DFT results

Compound & System & Functional & Remark & Minimum harmonic wavenumber among the band's modes [cm-1] & Maximum harmonic wavenumber among the band's modes [cm-1] \\
\hline
otherwise H-covered Si(110) & band of the rock of GeH3 bonded to Si (mixed with the motion of the slab's own bonds; 2 modes per cell) at the reacting site before the step GeH3* → GeH* + H2(g) (at two bonded surface atoms (Si-GeH3 and Si-H)), 1.3 nm² cell & r²SCAN+rVV10 & - & 476 & 483 \\
α-cristobalite SiO2(101) surface with 4.9 single silanol groups per nm² & band of the antisymmetric C-H stretch of CH3 bonded to Si (4 modes per cell) at the reacting site after the step O-H* + SiMe2(NMe2)2 → O-SiMe2(NMe2)* + HNMe2, 1.6 nm² per periodic cell & r²SCAN+rVV10 & such values missed their lab check in r2SCAN+rVV10; the product may have lower forms & 3092 & 3106 \\